First-principles data

* GdTeCl in Pmmn: r2SCAN+rVV10 formation energy from the elements -2.05 eV/atom
* AgGaB4S8 in P-4, tetragonal: r2SCAN formation energy from the elements -0.43 eV/atom
* Lu2Ni9Zn8 in R-3m, rhombohedral: r2SCAN formation energy from the elements -0.33 eV/atom
* Ba2VO2(PO4) in Cmcm, orthorhombic: r2SCAN+U formation energy from the elements -2.88 eV/atom
* V4Os2BeGe in Pm, monoclinic: r2SCAN formation energy from the elements -0.34 eV/atom
* LiLaOTe in P4/nmm: r2SCAN+rVV10 formation energy from the elements -2.53 eV/atom
* Be in P63/mmc, hexagonal, NM calculation: PBE formation energy from the elements 0.03 eV/atom
* TiAs2 in Pnma, orthorhombic: r2SCAN formation energy from the elements -0.69 eV/atom
* Mn2Pt8Si3 in I4/mmm: r2SCAN formation energy from the elements -0.75 eV/atom
* CsCl-type RbBr in Pm-3m: r2SCAN+rVV10 formation energy from the elements -1.99 eV/atom [experimental value: RbBr (Fm-3m): formation enthalpy = -389 kJ/mol (298 K)]
* Fe3V2WO12 in Cc: r2SCAN+U formation energy from the elements -2.02 eV/atom
* Mn2TiO4 in Fddd, orthorhombic: r2SCAN+U formation energy from the elements -2.46 eV/atom [experimental value: Mn2TiO4 (tetragonal, P4122): formation enthalpy = -1750 kJ/mol (298 K)]
* β-Zn2V2O7 in C2/m, monoclinic: PBE formation energy from the elements -2.02 eV/atom
* Mn5O6 in C2, monoclinic: r2SCAN formation energy from the elements -1.90 eV/atom
* Ca2N in P-3m1, trigonal: r2SCAN+rVV10 formation energy from the elements -0.93 eV/atom
* NaCaTiF6 in P-31c, trigonal: r2SCAN formation energy from the elements -3.66 eV/atom